DFT results

When SrMg2N2 (10-11) on top of trigonal SiO2 (10-10) is calculated with r2SCAN+rVV10 with HSE06 band edges, the valence-band edge of the film above that of the substrate is 2.73 eV and the conduction-band edge of the film above that of the substrate is -2.19 eV. We ran r2SCAN+rVV10 on Fm-3m SrO(100) on R-3m KPrO2(0001), fit 2 and found that its ideal work of separation is 0.264 J/m2, its shortest interatomic distance across the interface is 2.75 Å and its dipole potential step across the interface is 0.675 eV. We ran r2SCAN+rVV10 on Pnma NiGe(101) on R3m InSe(0001) (remark: this method failed a lab check: work of separation) and found that its ideal work of separation is 0.671 J/m2. When Fm-3m LiCl(100) on F-43m InP(100) is calculated with r2SCAN+rVV10, the ideal work of separation is 0.283 J/m2, the shortest interatomic distance across the interface is 2.68 Å and the dipole potential step across the interface is -0.226 eV. We ran r2SCAN+rVV10 on Fm-3m ThGe(100) on R-3m CdCN2(01-12) (remark: this method failed a lab check: work of separation) and found that its ideal work of separation is 1.23 J/m2. We ran r2SCAN+rVV10 on a film of rhombohedral BaTiO3 (11-20) on Y2Ti2O7 (110), coincidence cell 2 and found that its ideal work of separation is 1.30 J/m2, its shortest interatomic distance across the interface is 1.79 Å and its dipole potential step across the interface is 0.0349 eV. When a-Zr0.9Sc0.1O1.95 on top of GaN is calculated with r2SCAN with hybrid band edges (remark: a learned potential made the glass; this method failed a lab check: barrier for electrons), the conduction-band edge of the insulator above that of the semiconductor is 1.32 eV. We ran r2SCAN+rVV10 with HSE06 band edges on a film of Ir (111) on MgWO4 (010) and found that its φ_Bn is 1.21 eV. When the Mg (0001)/NaInS2 (10-14) interface is calculated with r2SCAN+rVV10 with HSE06 band edges (remark: this method failed a lab check: a barrier's change between two metals on one substrate), the φ_Bn is 0.256 eV and the φ_Bp is 2.55 eV. We ran r2SCAN+rVV10 on a MgI2/In2Se3-oct van der Waals heterostructure and found that its binding energy per unit area is 10.3 meV/Å^2, its separation between the two sheets is 3.75 Å and its interlayer dipole step is -0.105 eV. We ran r2SCAN+rVV10 on a film of KCl (100) on YBO3 (100) and found that its ideal work of separation is 0.661 J/m2, its shortest interatomic distance across the interface is 2.70 Å and its dipole potential step across the interface is -0.576 eV. When a film of TaAs2 (20-1) on CaMg2Bi2 (10-11) is calculated with r2SCAN+rVV10, the shortest interatomic distance across the interface is 2.65 Å and the dipole potential step across the interface is 1.43 eV.